Calculated properties

Crystal & Case & Functional & Remark & Result \\
\hline
SiH(NMe2)3 adsorbed on bare CoSi2(111), ending in a Si-Co-Si trilayer & 0.91 intact molecules per nm² & r2SCAN+rVV10 & at best metastable, as a reacted form is lower in r2SCAN+rVV10 & shortest interfacial N-Si bond, adsorbate N to substrate Si 2.08 Å; largest Si-N bond length change, adsorbed minus free molecule 0.099 Å; largest C-N bond length change, adsorbed minus free molecule 0.056 Å; largest Si-H bond length change, adsorbed minus free molecule -0.028 Å \\
NH2 adsorbed on bare NiSi(010), in the setting Pnma, whose b is the shortest axis & coverage 0.89 per nm², intact & rev-vdW-DF2 & may include a relaxation of the slab itself; the thin slab distorts; the surface is metastable, as it has a lower form & shortest interfacial N-Si bond, adsorbate N to substrate Si 1.72 Å \\